When IrSe2 [P-3m1] is calculated with PBE+D3(BJ), the lowest zone-centre optic mode frequency (negative when imaginary) is 154.6 cm-1.
We ran PBEsol on InGaAsSb [Pmm2, No. 25] ((001) biaxial strain, ε<sub>∥</sub> = +1.5%, ε<sub>⊥</sub> = 0) and found that its lowest zone-centre optic mode frequency (negative when imaginary) is 51.15 cm-1.
We ran PBE on WSiC<sub>2</sub> [P6<sub>3</sub>mc, No. 186] and found that its lowest zone-centre optic mode frequency (negative when imaginary) is 51.72 cm-1.
When MgSiN2 [P3m1] is calculated with PBE+D3(BJ), the lowest zone-centre optic mode frequency (negative when imaginary) is 204.2 cm-1.
We ran PBE on Cd6S3Te2Se [P31m] and found that its lowest zone-centre optic mode frequency (negative when imaginary) is 34.95 cm-1.
When zinc-blende CdSe [F-43m] (+2% biaxial strain in the (001) plane, other dimensions held) is calculated with PBE, the lowest zone-centre optic mode frequency (negative when imaginary) is 145.5 cm-1.
When anatase TiO2 [I41/amd] is calculated with RPBE, the lowest zone-centre optic mode frequency (negative when imaginary) is 68.31 cm-1.
We ran SevenNet-l3i5+D3(BJ) (machine-learned potential) on Mo4S4SeTe3 [Cm] and found that its lowest zone-centre optic mode frequency (negative when imaginary) is 13.05 cm-1.